First-principles data

MgCo6P4 (P-6m2)
functional: PBEsol
mean density of states in a window of roughly ±0.4 eV centred on EF: 0.608 states/eV per atom

PbCdTe2 (R-3m), (11-20) surface, 8.8 Å film
functional: HSE06
E_vac − E_CBM: 3.92 eV

CoVP2(11-20) surface (P63/mmc), 8.2 Å slab
functional: PBE
average nearest-neighbor distance: 2.218 Å
vertical distance between the film's topmost and bottommost nuclei: 7.034 Å
min. internuclear distance: 2.116 Å

silicon carbide (Imm2), point defect N_C, 12.5% N doping, -3% biaxial strain in the (110) plane
functional: PBEsol
a-axis lattice constant: 2.990 Å
unit-cell edge length b: 3.107 Å
cell length c: 4.228 Å
doped-site bond distance d_avg, averaged over the 4 nearest neighbours: 1.891 Å
lattice volume change on a per-atom basis: -0.215 %

BaLa2HfO6, (001) film, about 9 Å thick (on the ordered crystal's own axes)
functional: PBEsol
theoretical band gap: 3.01 eV

bismuth arsenide (C2/m)
functional: PBEsol
volume: 27.2 A^3/atom

Sb4SeTe5(0 1 0) surface (C2/m), 8.5 Å slab
functional: PBEsol
theoretical band gap: 0.59 eV

boron nitride (P-6m2), neutral point defect V_B (site 2 of 2), 36 atoms/cell
functional: LDA
remark: doubtful: the moment doesn't fit the electron count, so bands are partly filled on this k-mesh
cell spin magnetic moment: 0.752 Bohr magnetons
maximum atom-resolved spin moment: 0.079 Bohr magnetons

Mg2CdZnO4 (P4mm), point defect Cu_Zn, 1 in every 4 substituted
functional: PBE
a-axis lattice constant: 3.107 Å
cell length c: 9.266 Å
doped-site bond distance d_avg, averaged over the 5 nearest neighbours: 2.174 Å
lattice volume change on a per-atom basis: 1.347 %

t-hafnium oxide(1 0 0) surface, 5.3 Å slab
functional: MACE-MPA-0 (machine-learned potential)
surface energy γ: 1.63 J/m²

In3Ga2P3As2 (R3m), (11-20) surface, 6.1 Å film
functional: PBEsol
surface energy γ: 0.68 J/m²

NaTiWO4, sheet
functional: PBEsol
remark: doubtful: the average over energy may be far from the value at the Fermi level itself, and can even change the other way
spin polarization ratio near the Fermi energy: 27.59 %

LiAgSe(1 0 0) surface (P21), 12.3 Å slab
functional: PBE
E_vac − E_CBM: 3.58 eV

titanium aluminide(10-10) surface (P-3m1), 5.1 Å slab
functional: PBEsol
remark: doubtful: it includes the strain energy of another functional's geometry
surface energy γ: 1.58 J/m²

vanadium pentoxide, (010) film, around 12 angstroms thick, outermost oxygen swapped out for sulfur
functional: r2SCAN+rVV10
theoretical band gap: 1.30 eV

scandium niobate(0 0 1) surface (I41/a), 5.3 Å slab
functional: r2SCAN
ionization potential: 7.43 eV

chalcopyrite silver indium selenide, point defect Sn_In, 1 in every 8 substituted
functional: PBE
ΔE_sub: 0.77 eV

HZO(1 0 0) surface (Pmmn), 8.9 Å slab
functional: PBEsol
surface energy γ: 1.56 J/m²

Zr2NbCN2(0 1 0) surface (Imm2), 9.0 Å slab
functional: PBEsol
electron work function: 2.79 eV

Ti2TaW3 (P3m1)
functional: PBEsol
C33: 328.4 GPa
C44: 87.03 GPa
isotropic Poisson ratio (VRH): 0.341
polycrystalline longitudinal elastic wave velocity vl: 4.806 km/s
isotropic aggregate VS: 2.358 km/s
elastic-constant Debye temperature TD: 313.0 K

germanium triphosphide (R-3m), neutral point defect V_Ge, 32 atoms/cell
functional: BLYP
mean density of states in a window of roughly ±0.4 eV centred on EF: 0.211 states/eV per atom

Zr2TiSi3O12 (P2)
functional: MACE-MPA-0 (machine-learned potential)
formation energy from the elements: -3.09 eV atom⁻¹

SiPb (P63mc), point defect Ge_Pb, 1 in every 18 substituted
functional: PBE
a-axis lattice constant: 4.402 Å
cell length c: 7.224 Å
doped-site bond distance d_avg, averaged over the 4 nearest neighbours: 2.494 Å
lattice volume change on a per-atom basis: -1.876 %

WZ aluminum arsenide(11-20) surface, 4.0 Å slab
functional: r2SCAN
E_vac − E_CBM: 3.63 eV
observed: AlAs (F-43m): electron affinity = 3.5 eV (300 K)